Calculated properties

compound	symmetry	case	method	frequency of the lowest Γ-point optical mode (negative values denote imaginary frequencies) [cm-1]
Zr2RuHg	P4/mmm	on the lattice of Zr2RuZn	DFT-PBEsol	103.3